Simulation summary

gas-phase abstraction Ir(MeCp)(chd) + NH2 → Ir(cyclo[CH2CHCHCHCHCH])(MeCp) + NH3, chd: 1,3-cyclohexadiene | ωB97M-V//ωB97X-D3(BJ) (remark: this method missed its lab check on transition metals' reaction enthalpies) | heat of reaction ΔH at 298 K -70.8 kJ mol⁻¹ | Gibbs free energy of reaction at 100 °C and 1 bar -73.6 kJ mol⁻¹ | Gibbs free energy of reaction at 200 °C and 1 bar -74.6 kJ mol⁻¹ | Gibbs free energy of reaction at 300 °C and 1 bar -75.7 kJ mol⁻¹ | Gibbs free energy of reaction at 400 °C and 1 bar -76.8 kJ mol⁻¹
gas-phase reaction Al(CH3CH(CH2)CH3)2(hfac) → Al(CH3CH(CH2)CH3)(hfac) + CH3CH(CH2)CH3, hfac: hexafluoroacetylacetonate | RPBE//PBE0-D3(BJ) (remark: not checked against measurements) | ΔH_rxn at 298 K 181.8 kJ mol⁻¹
the gas-phase reaction Si2H6 → SiH(SiH3) + H2 | CCSD(T)//PBE0-D3(BJ) | heat of reaction at 298 K (ΔH, negative if exothermic) 233.0 kJ mol⁻¹
ligand redistribution NiCl₂(g) + AlH₃(g) → NiHCl(g) + AlH₂Cl(g) | PBE0-D3(BJ)//ωB97X-D3(BJ) (remark: not checked against measurements) | heat of reaction ΔH at 298 K -17.5 kJ mol⁻¹
gas-phase reaction ScBr3 → ScBr2 + Br | r2SCAN+rVV10//PBE0-D3(BJ) (remark: not checked against measurements) | ΔH_rxn at 298 K 436.2 kJ mol⁻¹
gas-phase reaction cyclo[C(CH2CH3)(SiH3)CHCHCHCH] → EtCp + SiH3 | r2SCAN-D4//PBE0-D3(BJ) (remark: not checked against measurements) | ΔH_rxn at 298 K 249.7 kJ mol⁻¹
the gas-phase ligand exchange NbBr5 + Al(CH3)3 → Nb(CH3)Br4 + Al(CH3)2Br | ωB97M-V//ωB97X-D3(BJ) (remark: not checked against measurements) | heat of reaction ΔH at 298 K -56.2 kJ mol⁻¹ | Gibbs free energy of reaction at 100 °C and 1 bar -62.3 kJ mol⁻¹ | Gibbs free energy of reaction at 200 °C and 1 bar -64.1 kJ mol⁻¹ | Gibbs free energy of reaction at 300 °C and 1 bar -66.0 kJ mol⁻¹ | Gibbs free energy of reaction at 400 °C and 1 bar -67.9 kJ mol⁻¹
gas-phase reaction AsH2(iBu) → AsH + isobutane | CCSD(T)//PBE0-D3(BJ) (remark: not checked against measurements) | heat of reaction at 298 K (ΔH, negative if exothermic) 119.7 kJ mol⁻¹
gas-phase reaction WF6 + Si(OH)(CH3)(OSiH3)2 → W(OSi(CH3)(OSiH3)2)F5 + HF, second reactant: a molecular model of a silanol beside a methyl; surface modeled: a low-k organosilicate | ωB97M-V//ωB97X-D3(BJ) (remark: not checked against measurements) | heat of reaction ΔH at 298 K -20.0 kJ mol⁻¹ | Gibbs free energy of reaction at 100 °C and 1 bar -8.2 kJ mol⁻¹ | Gibbs free energy of reaction at 200 °C and 1 bar -4.3 kJ mol⁻¹ | Gibbs free energy of reaction at 300 °C and 1 bar -0.4 kJ mol⁻¹ | Gibbs free energy of reaction at 400 °C and 1 bar 3.5 kJ mol⁻¹
gas-phase reaction HfCpCl3 + Si(OH)2(OSiH3)2 → Hf(OSi(OH)(OSiH3)2)CpCl2 + HCl, second reactant: a molecular model of a geminal silanol; surface modeled: silica | r2SCAN-D4//ωB97X-D3(BJ) (remark: not checked against measurements) | heat of reaction ΔH at 298 K -5.9 kJ mol⁻¹
gas-phase reaction AlBrI2 → AlBrI + I | ωB97M-V//PBE0-D3(BJ) in PySCF (remark: not checked against measurements) | ΔH_rxn at 298 K 317.9 kJ mol⁻¹
the gas-phase reaction GaMe3 + H2O → GaMe2(OH) + CH4 | CCSD(T)//PBE0-D3(BJ) (remark: not checked against measurements) | heat of reaction at 298 K (ΔH, negative if exothermic) -85.5 kJ mol⁻¹